First-principles data

HSE06 hybrid DFT gives PbSn₄Te₅ [I4/mmm] a theoretical largest energy gap near the Fermi level of 0.337 eV and a theoretical gap between the highest occupied and lowest unoccupied levels of 0.337 eV.